Relaxed structures from a DFT study of interstitial Cu at the Al core of the 30° Shockley partial in AlAs (F-43m)

They can include metastable forms and reference structures, such as a clean host or a free molecule. Learned potentials proposed many of the starting structures, and made any amorphous part.

The defect in the perfect supercell (Al288As288Cu), relaxed in r2SCAN:
577
Lattice="20.8685 -19.675 0 20.8685 19.675 0 0 0 16.0646" pbc="T T T"
As 20.868 -17.215 0.001
Al 23.187 -16.395 0
As 16.231 -13.936 0.001
As 23.186 -13.936 0
Al 18.549 -13.116 0
Al 25.504 -13.117 0
As 11.594 -10.658 0.001
As 18.549 -10.658 0
As 25.503 -10.657 -0.001
Al 13.913 -9.838 0
Al 20.867 -9.837 0
Al 27.819 -9.837 0.001
As 13.912 -7.379 0
As 20.867 -7.378 -0.001
As 27.82 -7.378 0
Al 9.277 -6.559 0
Al 16.231 -6.559 0
Al 23.184 -6.558 0
Al 30.131 -6.551 0.001
As 9.276 -4.099 0
As 16.231 -4.099 0
As 23.185 -4.099 0
As 30.138 -4.095 0.001
As 37.099 -4.085 0.001
Al 4.642 -3.278 0.001
Al 11.595 -3.281 0
Al 18.549 -3.281 0
Al 25.502 -3.278 0.001
Al 32.451 -3.271 0.002
As 4.638 -0.819 0.001
As 11.594 -0.821 0
As 18.549 -0.821 -0.001
As 25.504 -0.819 0
As 32.461 -0.816 0.001
As 39.419 -0.816 0.001
Al 0.003 0.003 0.002
Al 6.958 -0.001 0
Al 13.912 -0.004 0
Al 20.868 -0.002 0
Al 27.822 0.002 0.001
Al 34.779 0.004 0.003
As 6.955 2.459 0
As 13.912 2.458 0
As 20.869 2.458 0
As 27.824 2.46 0.001
As 34.781 2.461 0.001
Al 9.273 3.276 0.001
Al 16.232 3.268 0.001
Al 23.189 3.278 0
Al 30.142 3.28 0.001
Al 37.099 3.281 0.001
As 9.271 5.737 0
As 16.236 5.736 0.009
As 23.189 5.738 0.001
As 30.144 5.739 0.001
Al 11.588 6.551 0.006
Al 18.559 6.551 0
Al 25.509 6.558 0.001
Al 32.462 6.559 0.001
As 11.581 9.015 -0.001
As 18.557 9.014 0.011
As 25.509 9.017 0.001
Al 13.893 9.813 0.031
Al 20.881 9.832 0.001
Al 27.828 9.837 0.001
As 13.895 12.311 0.028
As 20.876 12.293 0.011
As 27.827 12.297 0.001
Al 16.251 13.145 0.033
Al 23.2 13.119 0.003
As 23.19 15.577 0.001
Al 18.555 16.403 0.008
Al 19.71 -16.394 2.009
As 19.708 -13.936 2.008
As 26.663 -13.937 2.008
Al 15.072 -13.116 2.009
Al 22.027 -13.116 2.008
As 15.072 -10.658 2.008
As 22.026 -10.657 2.007
As 28.979 -10.658 2.008
Al 10.436 -9.838 2.009
Al 17.39 -9.838 2.008
Al 24.343 -9.837 2.008
As 10.435 -7.378 2.008
As 17.39 -7.379 2.008
As 24.344 -7.378 2.007
As 31.29 -7.381 2.008
Al 12.754 -6.559 2.008
Al 19.707 -6.559 2.008
Al 26.659 -6.556 2.008
As 5.799 -4.099 2.009
As 12.753 -4.1 2.008
As 19.708 -4.099 2.008
As 26.662 -4.098 2.008
As 33.62 -4.087 2.008
Al 8.118 -3.28 2.008
Al 15.072 -3.281 2.008
Al 22.025 -3.279 2.008
Al 28.977 -3.275 2.01
Al 35.942 -3.27 2.017
As 1.161 -0.819 2.009
As 8.116 -0.82 2.008
As 15.072 -0.821 2.008
As 22.027 -0.82 2.008
As 28.982 -0.818 2.009
As 35.94 -0.816 2.01
Al 3.48 0.001 2.009
Al 10.434 -0.002 2.008
Al 17.39 -0.003 2.008
Al 24.345 0 2.009
Al 31.299 0.004 2.01
Al 38.26 0.004 2.01
As 3.478 2.46 2.008
As 10.433 2.458 2.008
As 17.391 2.458 2.009
As 24.347 2.459 2.009
As 31.302 2.461 2.009
As 38.259 2.461 2.009
Al 5.796 3.278 2.008
Al 12.751 3.273 2.009
Al 19.71 3.276 2.008
Al 26.665 3.28 2.009
Al 33.621 3.281 2.01
As 12.751 5.736 2.01
As 19.712 5.737 2.01
As 26.666 5.739 2.009
As 33.621 5.739 2.009
Al 8.111 6.556 2.009
Al 15.067 6.55 2.014
Al 22.032 6.557 2.009
Al 28.985 6.559 2.009
As 15.079 9.014 2.017
As 22.032 9.017 2.011
As 28.985 9.018 2.009
Al 10.426 9.833 2.014
Al 17.396 9.835 2.016
Al 24.352 9.837 2.009
As 17.398 12.293 2.018
As 24.351 12.296 2.011
Al 19.717 13.123 2.016
Al 26.671 13.117 2.009
As 19.712 15.579 2.011
Al 22.034 16.399 2.01
Al 33.583 -6.531 2.067
As 20.869 -17.215 4.017
Al 23.188 -16.395 4.016
As 16.231 -13.936 4.017
As 23.186 -13.936 4.016
Al 18.549 -13.116 4.016
Al 25.504 -13.117 4.016
As 11.594 -10.657 4.017
As 18.549 -10.658 4.016
As 25.503 -10.658 4.015
Al 13.913 -9.838 4.016
Al 20.867 -9.837 4.016
Al 27.82 -9.837 4.017
As 13.912 -7.378 4.016
As 20.867 -7.378 4.015
As 27.819 -7.378 4.015
Al 9.277 -6.559 4.017
Al 16.231 -6.559 4.016
Al 23.184 -6.558 4.015
Al 30.133 -6.555 4.022
As 9.276 -4.099 4.016
As 16.231 -4.099 4.016
As 23.185 -4.099 4.016
As 30.14 -4.097 4.017
As 37.101 -4.095 4.019
Al 4.641 -3.278 4.017
Al 11.595 -3.281 4.016
Al 18.549 -3.28 4.016
Al 25.502 -3.278 4.016
Al 32.455 -3.271 4.022
As 4.638 -0.82 4.016
As 11.594 -0.821 4.016
As 18.549 -0.82 4.016
As 25.504 -0.819 4.016
As 32.461 -0.816 4.017
As 39.419 -0.818 4.017
Al 0.002 0.002 4.018
Al 6.957 -0.001 4.016
Al 13.912 -0.003 4.016
Al 20.868 -0.001 4.016
Al 27.822 0.002 4.017
Al 34.78 0.004 4.019
As 6.956 2.459 4.016
As 13.912 2.458 4.016
As 20.869 2.459 4.016
As 27.824 2.46 4.017
As 34.78 2.461 4.017
Al 9.274 3.277 4.016
Al 16.23 3.275 4.017
Al 23.188 3.278 4.017
Al 30.142 3.281 4.017
Al 37.099 3.281 4.017
As 9.272 5.737 4.016
As 16.232 5.737 4.017
As 23.189 5.738 4.017
As 30.144 5.739 4.017
Al 11.589 6.554 4.018
Al 18.551 6.555 4.017
Al 25.508 6.558 4.017
Al 32.462 6.559 4.017
As 11.591 9.015 4.017
As 18.553 9.016 4.019
As 25.508 9.017 4.017
Al 13.906 9.832 4.021
Al 20.873 9.837 4.018
Al 27.828 9.837 4.017
As 13.918 12.293 4.021
As 20.873 12.297 4.019
As 27.827 12.297 4.017
Al 16.234 13.125 4.022
Al 23.194 13.119 4.019
As 23.19 15.577 4.017
Al 18.553 16.401 4.019
Al 19.709 -16.395 6.025
As 19.708 -13.936 6.024
As 26.663 -13.937 6.024
Al 15.072 -13.116 6.025
Al 22.026 -13.117 6.024
As 15.072 -10.657 6.024
As 22.026 -10.658 6.024
As 28.981 -10.658 6.024
Al 10.436 -9.838 6.025
Al 17.39 -9.838 6.024
Al 24.343 -9.837 6.024
Al 31.295 -9.838 6.024
As 10.435 -7.379 6.025
As 17.39 -7.379 6.024
As 24.343 -7.378 6.023
As 31.3 -7.378 6.024
Al 12.754 -6.559 6.024
Al 19.708 -6.559 6.024
Al 26.659 -6.557 6.023
Al 33.613 -6.552 6.023
As 5.798 -4.099 6.025
As 12.753 -4.1 6.024
As 19.708 -4.099 6.024
As 26.662 -4.098 6.024
As 33.621 -4.097 6.024
Al 8.118 -3.28 6.024
Al 15.072 -3.281 6.024
Al 22.026 -3.279 6.024
Al 28.978 -3.276 6.025
Al 35.938 -3.273 6.025
As 1.161 -0.819 6.025
As 8.116 -0.82 6.024
As 15.072 -0.821 6.024
As 22.027 -0.82 6.024
As 28.982 -0.818 6.025
As 35.94 -0.817 6.026
Al 3.48 0.001 6.025
Al 10.434 -0.002 6.024
Al 17.39 -0.003 6.024
Al 24.345 0.001 6.024
Al 31.299 0.004 6.025
Al 38.259 0.004 6.025
As 3.478 2.459 6.024
As 10.434 2.458 6.023
As 17.391 2.458 6.024
As 24.346 2.46 6.024
As 31.302 2.461 6.025
As 38.259 2.461 6.025
Al 5.796 3.278 6.024
Al 12.751 3.275 6.023
Al 19.709 3.277 6.024
Al 26.665 3.28 6.025
Al 33.621 3.281 6.026
As 12.752 5.736 6.023
As 19.711 5.737 6.024
As 26.666 5.739 6.025
As 33.621 5.739 6.025
Al 8.112 6.557 6.024
Al 15.069 6.554 6.024
Al 22.03 6.557 6.025
Al 28.985 6.559 6.025
As 15.072 9.016 6.024
As 22.031 9.017 6.025
As 28.985 9.018 6.025
Al 17.391 9.838 6.024
Al 24.351 9.837 6.025
As 17.394 12.297 6.024
As 24.349 12.297 6.026
Al 19.714 13.12 6.025
Al 26.669 13.117 6.025
As 19.712 15.577 6.025
Al 22.032 16.398 6.025
As 20.869 -17.215 8.033
Al 23.187 -16.395 8.032
As 16.231 -13.936 8.033
As 23.186 -13.937 8.032
Al 18.549 -13.116 8.033
Al 25.504 -13.117 8.032
As 11.594 -10.658 8.033
As 18.549 -10.658 8.032
As 25.503 -10.658 8.031
Al 13.913 -9.838 8.033
Al 20.867 -9.837 8.032
Al 27.819 -9.838 8.03
As 13.913 -7.379 8.032
As 20.867 -7.378 8.032
As 27.819 -7.378 8.031
Al 9.277 -6.559 8.033
Al 16.231 -6.559 8.032
Al 23.184 -6.558 8.031
Al 30.132 -6.555 8.027
As 9.276 -4.1 8.032
As 16.231 -4.1 8.032
As 23.185 -4.099 8.031
As 30.14 -4.097 8.033
As 37.102 -4.096 8.031
Al 4.641 -3.278 8.033
Al 11.595 -3.281 8.032
Al 18.549 -3.281 8.032
Al 25.502 -3.278 8.032
Al 32.455 -3.272 8.027
As 4.638 -0.82 8.032
As 11.594 -0.821 8.032
As 18.55 -0.821 8.031
As 25.504 -0.819 8.032
As 32.461 -0.816 8.033
As 39.419 -0.818 8.033
Al 0.002 0.002 8.033
Al 6.957 -0.001 8.032
Al 13.912 -0.003 8.031
Al 20.868 -0.002 8.032
Al 27.822 0.002 8.033
Al 34.78 0.004 8.033
As 6.955 2.459 8.032
As 13.912 2.458 8.031
As 20.869 2.459 8.031
As 27.824 2.46 8.033
As 34.781 2.461 8.033
Al 9.274 3.277 8.031
Al 16.23 3.275 8.03
Al 23.188 3.278 8.032
Al 30.142 3.28 8.033
Al 37.099 3.281 8.033
As 9.272 5.737 8.031
As 16.232 5.737 8.03
As 23.189 5.738 8.032
As 30.144 5.739 8.033
Al 11.589 6.553 8.029
Al 18.551 6.554 8.031
Al 25.508 6.558 8.033
Al 32.462 6.559 8.033
As 11.591 9.015 8.03
As 18.553 9.016 8.029
As 25.508 9.017 8.033
Al 13.906 9.832 8.027
Al 20.873 9.837 8.032
Al 27.828 9.837 8.033
As 13.919 12.294 8.025
As 20.872 12.296 8.032
As 27.826 12.297 8.033
Al 16.235 13.124 8.027
Al 23.192 13.118 8.033
As 23.189 15.576 8.033
Al 18.553 16.401 8.03
Al 19.71 -16.395 10.04
As 19.709 -13.936 10.04
As 26.663 -13.937 10.04
Al 15.072 -13.116 10.041
Al 22.027 -13.116 10.04
As 15.072 -10.658 10.041
As 22.026 -10.657 10.04
As 28.979 -10.659 10.039
Al 10.436 -9.838 10.041
Al 17.39 -9.838 10.04
Al 24.343 -9.837 10.04
As 10.435 -7.379 10.041
As 17.39 -7.379 10.04
As 24.343 -7.378 10.04
As 31.289 -7.382 10.04
Al 12.754 -6.559 10.04
Al 19.708 -6.559 10.04
Al 26.659 -6.556 10.039
Al 33.58 -6.53 9.977
As 5.798 -4.099 10.04
As 12.753 -4.1 10.04
As 19.708 -4.1 10.04
As 26.662 -4.098 10.04
As 33.621 -4.086 10.041
Al 8.118 -3.28 10.04
Al 15.072 -3.281 10.04
Al 22.026 -3.279 10.04
Al 28.977 -3.275 10.039
Al 35.943 -3.271 10.035
As 1.16 -0.819 10.041
As 8.116 -0.82 10.04
As 15.072 -0.821 10.039
As 22.027 -0.82 10.04
As 28.982 -0.818 10.041
As 35.94 -0.817 10.041
Al 3.48 0.001 10.04
Al 10.434 -0.003 10.04
Al 17.39 -0.004 10.039
Al 24.345 0 10.04
Al 31.298 0.004 10.04
Al 38.26 0.004 10.04
As 3.478 2.459 10.04
As 10.433 2.458 10.039
As 17.391 2.457 10.038
As 24.346 2.459 10.04
As 31.302 2.461 10.041
As 38.259 2.461 10.041
Al 5.796 3.278 10.04
Al 12.751 3.273 10.038
Al 19.71 3.275 10.04
Al 26.665 3.279 10.041
Al 33.621 3.281 10.041
As 12.75 5.735 10.037
As 19.712 5.736 10.038
As 26.666 5.738 10.041
As 33.621 5.739 10.041
Al 8.111 6.556 10.038
Al 15.066 6.55 10.034
Al 22.032 6.557 10.04
Al 28.985 6.558 10.041
As 15.078 9.014 10.03
As 22.031 9.017 10.039
As 28.985 9.017 10.041
Al 10.426 9.832 10.033
Al 17.396 9.834 10.033
Al 24.352 9.836 10.04
As 17.397 12.291 10.032
As 24.35 12.296 10.04
Al 19.716 13.123 10.035
Al 26.67 13.117 10.041
As 19.712 15.578 10.039
Al 22.034 16.399 10.04
As 20.869 -17.215 12.049
Al 23.188 -16.395 12.048
As 16.231 -13.936 12.049
As 23.186 -13.936 12.048
Al 18.549 -13.116 12.049
Al 25.504 -13.117 12.048
As 11.594 -10.658 12.049
As 18.549 -10.658 12.048
As 25.503 -10.658 12.048
Al 13.913 -9.838 12.049
Al 20.867 -9.838 12.048
Al 27.819 -9.837 12.047
As 13.913 -7.379 12.048
As 20.867 -7.378 12.048
As 27.819 -7.378 12.048
Al 9.277 -6.559 12.049
Al 16.231 -6.559 12.048
Al 23.184 -6.558 12.048
Al 30.131 -6.551 12.047
As 9.276 -4.1 12.049
As 16.231 -4.1 12.048
As 23.185 -4.099 12.048
As 30.138 -4.096 12.049
Al 4.642 -3.278 12.049
Al 11.595 -3.281 12.048
Al 18.549 -3.281 12.048
Al 25.502 -3.278 12.048
Al 32.451 -3.27 12.048
As 4.638 -0.82 12.049
As 11.594 -0.821 12.048
As 18.549 -0.821 12.048
As 25.504 -0.819 12.048
As 32.46 -0.815 12.049
As 39.419 -0.817 12.049
Al 0.003 0.002 12.048
Al 6.957 -0.001 12.048
Al 13.912 -0.004 12.047
Al 20.868 -0.002 12.048
Al 27.822 0.002 12.049
Al 34.779 0.004 12.048
As 6.955 2.459 12.048
As 13.912 2.458 12.047
As 20.869 2.458 12.048
As 27.824 2.46 12.049
As 34.781 2.46 12.049
Al 9.273 3.275 12.047
Al 16.232 3.267 12.046
Al 23.188 3.277 12.049
Al 30.142 3.28 12.049
Al 37.099 3.28 12.049
As 9.271 5.737 12.047
As 16.237 5.734 12.038
As 23.189 5.738 12.048
As 30.144 5.739 12.049
Al 11.587 6.55 12.041
Al 18.559 6.55 12.048
Al 25.509 6.557 12.049
Al 32.462 6.558 12.049
As 11.58 9.014 12.048
As 18.557 9.013 12.037
As 25.509 9.017 12.049
Al 13.891 9.812 12.016
Al 20.88 9.832 12.049
Al 27.828 9.837 12.049
As 13.893 12.309 12.017
As 20.874 12.294 12.041
As 27.827 12.296 12.049
Al 16.249 13.142 12.018
Al 23.198 13.119 12.048
As 23.19 15.577 12.048
Al 18.556 16.403 12.043
As 37.099 -4.087 12.051
Al 19.71 -16.395 14.057
As 19.708 -13.936 14.057
As 26.663 -13.937 14.056
Al 15.072 -13.116 14.057
Al 22.027 -13.117 14.056
As 15.072 -10.658 14.057
As 22.026 -10.658 14.056
As 28.978 -10.658 14.056
Al 10.436 -9.838 14.057
Al 17.39 -9.838 14.056
Al 24.343 -9.837 14.056
Al 31.291 -9.84 14.056
As 10.435 -7.379 14.057
As 17.39 -7.379 14.056
As 24.343 -7.378 14.056
As 31.288 -7.382 14.056
Al 12.754 -6.559 14.057
Al 19.708 -6.559 14.056
Al 26.659 -6.556 14.056
Al 33.581 -6.529 14.054
As 5.799 -4.099 14.057
As 12.753 -4.1 14.056
As 19.708 -4.099 14.056
As 26.661 -4.098 14.056
As 33.621 -4.084 14.057
Al 8.118 -3.28 14.057
Al 15.072 -3.281 14.056
Al 22.026 -3.279 14.056
Al 28.976 -3.274 14.057
Al 35.94 -3.267 14.057
As 1.161 -0.817 14.057
As 8.116 -0.82 14.056
As 15.072 -0.821 14.056
As 22.027 -0.82 14.056
As 28.982 -0.818 14.057
As 35.94 -0.814 14.058
Al 3.482 0.002 14.057
Al 10.434 -0.003 14.056
Al 17.39 -0.004 14.056
Al 24.345 0 14.057
Al 31.299 0.004 14.058
Al 38.261 0.004 14.057
As 3.478 2.46 14.056
As 10.432 2.458 14.056
As 17.391 2.458 14.056
As 24.347 2.459 14.057
As 31.302 2.461 14.058
As 38.259 2.46 14.057
Al 5.797 3.278 14.056
Al 12.751 3.269 14.056
Al 19.711 3.274 14.056
Al 26.665 3.279 14.057
Al 33.621 3.281 14.058
As 12.742 5.736 14.056
As 19.713 5.736 14.056
As 26.666 5.738 14.057
As 33.621 5.739 14.057
Al 15.071 6.481 14.055
Al 8.112 6.556 14.056
Al 22.034 6.555 14.057
Al 28.985 6.558 14.057
As 15.071 8.986 14.055
As 22.033 9.015 14.057
As 28.985 9.017 14.057
Al 17.429 9.811 14.057
Al 24.354 9.837 14.057
Cu 15.077 11.487 14.053
As 17.428 12.308 14.057
As 24.35 12.296 14.057
Al 19.785 13.144 14.06
Al 26.67 13.117 14.057
As 19.71 15.588 14.057
Al 22.039 16.402 14.057
